When the band of the O-H stretch of OH bonded to Si (one mode per cell) at the reacting site before the step Ta-O-H* + HfCl4 → Ta-O-HfCl3* + HCl (earlier: TaCl5 binds at O-H and loses Cl as HCl, then H2O replaces the grafted group's Cl with OH, releasing HCl (four times)) on α-cristobalite SiO2(101) with 4.9 single silanols per nm² (1.6 nm² cell) is calculated with r2SCAN+rVV10 (remark: such values missed their lab check in r2SCAN+rVV10), the band position (harmonic approximation) is 3775 cm^-1, the anharmonic wavenumber ν̃_anh (Morse approximation) is 3586 cm^-1 and the harmonic wavenumber after deuteration (H → D) is 2749 cm^-1.
We ran rev-vdW-DF2 on the band of the torsion of OH bonded to Hf (mixed with the Hf-O stretch of OH bonded to Hf; one mode per cell) at the reacting site before the step O-H* + AlEt3 → O-AlEt2* + C2H6 on hydroxylated monoclinic HfO2(-111) slab carrying 2.3 bridging and 2.3 terminal OH groups per square nanometer (cell covering 1.3 square nanometres) (remark: such values missed their lab check in r2SCAN+rVV10) and found that its band position (harmonic approximation) is 511 cm^-1.